With revM06, we obtain for CsNO2 (space group P3121) a calculated energy gap of 6.54 eV. Calculations on triclinic Zr₆RuS (space group P-1, #2) with HSE06 yield a calculated energy gap of 0.00 eV.